Simulation summary

Task: estimate the PET-OMAD-S (machine-learned potential) result for GaVCGe (space group R3m).
Answer: ΔHf 0.35 eV per atom

Task: estimate the PET-OMAD-S (machine-learned potential) result for Cu7Al (space group P2/m).
Answer: ΔHf -0.06 eV per atom

Q: What does PBE give for titanium tantalum aluminum carbide (TiTaAlC) (space group P3̄m1) (P3̄m1-ordered, unlike-pair fraction 17%) (remark: doubtful: it includes the strain energy of another functional's geometry)?
A: The ΔHf is -0.68 eV per atom.

Task: estimate the MACE-MPA-0 (machine-learned potential) result for indium lithium selenide (InLiSe) (space group C2/m).
Answer: ΔHf -0.51 eV per atom